First-principles data

crystal & space group & functional & result & observed \\
\hline
gold & - & MACE-MPA-0 (machine-learned potential) & bulk modulus 135 GPa & bulk modulus = 173.2 GPa (fcc, 293 K) \\
tetragonal Cd₃HgS₄ & P-4m2, tetragonal & DFT (PBE) & hole mass (harmonic mean over directions) 0.198 m_e & - \\